SbAsF6 in Pm, As-site Si (Si_As), 1 in 4 / PBE+D3(BJ) / net spin moment of the cell: 1 μB
GeSi2N4 in P21/m, (001) surface, 13.6 Å film / DFT (PBE) / electron affinity: 4.4 eV
LiFeP in P4/nmm, Sb substituting for P, 1 in 8 / DFT (PBEsol) (remark: doubtful) / density of states within about 0.4 eV of the Fermi level: 0.515 states/eV per atom
MgInAlO4 in R3m, neutral Al interstitial, 28-atom cell, from the pure elements / r2SCAN meta-GGA / formation energy: 4.3 eV